First-principles data

At the DFT-LDA level, Ti2Ag (space group Cmmm) (remark: doubtful: it includes the strain energy of another functional's geometry) shows an energy difference ΔE with respect to the I4/mmm ordered configuration of 146.3 meV per atom.